[r2SCAN+U+rVV10] MnSb2F12 [#2]: Mn root mean square displacement (1D RMSD) at 0 K = 0.048 Å, Sb root mean square displacement (1D RMSD) at 0 K = 0.038 Å, F root mean square displacement (1D RMSD) at 0 K = 0.068 Å